We ran HSE06 hybrid DFT on an O vacancy near the interface of SiO2 on Si0.5Ge0.5(001) strained to Si (5.7 Å into the amorphous SiO2 from interface 1, total charge 0, reaction: Si-Si + a free H atom → Si• + H-Si, or a bridge of H) (remark: one path at one site in one model; not checked against measurements) and found that its ΔEIS vs. the neutral site and an isolated H atom is 0.03 eV, its ETS − E(neutral site) − E(free H atom) is 0.07 eV and its energy of the final state relative to the neutral site alone and an isolated H atom is -1.69 eV.
We ran r2SCAN meta-GGA on V_O near the SiO₂/GaN interface on the polar faces of GaN (6.1 Å into the amorphous SiO2 from interface 1, the Ga face, (0001), of GaN against SiO2, total charge 0, reaction: Si-Si + a free H atom → Si• + H-Si, or a bridge of H) (remark: one path at one site in one model; the start was held apart, and is no minimum; not checked against measurements) and found that its ΔEIS vs. the neutral site and an isolated H atom is -0.09 eV.